First-principles data

* Y2ZrAs3 in I4/mmm, #139, (001) face, t_film = 16.8 Å: mBEEF (remark: doubtful: it includes the strain energy of another functional's geometry) surface formation energy 0.62 J m-2